[BEEF-vdW on rescaled rev-vdW-DF2 geometries] In_Si in Ti₅Si₃(0001) (top surface layer, Si/Ti-terminated), In displaced from the lattice site after relaxation (remark: the same calculation in rev-vdW-DF2 missed its lab check on pure metals): substitution energy (In taken from gaseous InH3 minus 3/2 H2, Si returned to solid Si) = -0.91 eV
[RPBE on rescaled rev-vdW-DF2 geometries] H_Si in RhSi(011) (MnP type, Si termination, depth 1.4 Å), b < a < c, H at a side of the vacated site, vacancy formation included (remark: the same calculation in rev-vdW-DF2 missed its lab check on pure metals): substitution energy (H taken from gaseous ½ H2, Si returned to solid Si) = 2.33 eV, segregation energy (from the like site 4.2 Å deep, negative if this site is favored) = -0.23 eV
[rev-vdW-DF2] In in place of one Ti atom in the top plane of the Si/Ti-terminated C54-TiSi2(131) surface, axes a < b < c (remark: this method missed its lab check on pure metals): substitution energy (In taken from gaseous InH3 minus 3/2 H2, Ti returned to solid Ti) = -1.09 eV, segregation energy (from the like site 4.6 Å deep, negative if this site is favored) = -2.77 eV
[rev-vdW-DF2] Nb in place of one Si atom 0.4 Å below the Si-terminated ZrSi2(021) surface, axes c < a < b, Nb relaxes off the site (remark: this method missed its lab check on pure metals; metastable, as a structure with a displaced host atom lies lower): substitution energy (Nb taken from solid Nb, Si returned to solid Si) = 2.33 eV, segregation energy (from the like site 5.3 Å deep, negative if this site is favored) = -0.24 eV
[RPBE on rescaled rev-vdW-DF2 geometries] single Ir dopant replacing a host atom 2.3 Å under the Pd(111) surface (remark: the same calculation in rev-vdW-DF2 missed its lab check on pure metals): substitution energy (Ir taken from solid Ir, Pd returned to solid Pd) = 0.47 eV, segregation energy (from the like site 4.5 Å deep, negative if this site is favored) = 0.03 eV
[r²SCAN+rVV10 on rescaled rev-vdW-DF2 geometries] stepped Ir(211) with one Ir atom at a depth of 0.7 Å replaced by H, H relaxed to one side of the vacancy, including the energy of vacancy formation (remark: the same calculation in rev-vdW-DF2 missed its lab check on pure metals; metastable, as the impurity lies lower away from the site): substitution energy (H taken from gaseous ½ H2, Ir returned to solid Ir) = 0.82 eV, segregation energy (from the like site 4.6 Å deep, negative if this site is favored) = -1.12 eV
[r²SCAN+rVV10 on rescaled rev-vdW-DF2 geometries] single H dopant replacing a host atom 2.5 Å under the Cu(110) surface, H relaxed to one side of the vacancy, including the energy of vacancy formation (remark: the same calculation in rev-vdW-DF2 missed its lab check on pure metals): substitution energy (H taken from gaseous ½ H2, Cu returned to solid Cu) = 1.23 eV, segregation energy (from the like site 3.7 Å deep, negative if this site is favored) = -0.11 eV
[r²SCAN+rVV10 on rescaled rev-vdW-DF2 geometries] single Zr dopant replacing a host atom 3.0 Å under the Mo(100) surface (remark: the same calculation in rev-vdW-DF2 missed its lab check on pure metals): substitution energy (Zr taken from solid Zr, Mo returned to solid Mo) = -0.16 eV, segregation energy (from the like site 4.6 Å deep, negative if this site is favored) = -0.41 eV
[BEEF-vdW on rescaled rev-vdW-DF2 geometries] single Cu-for-Ni substitution 4.3 Å under the terminating Al plane of NiAl(100) (remark: the same calculation in rev-vdW-DF2 missed its lab check on pure metals; the clean slab may be magnetic): substitution energy (Cu taken from solid Cu, Ni returned to ferromagnetic solid Ni) = 0.91 eV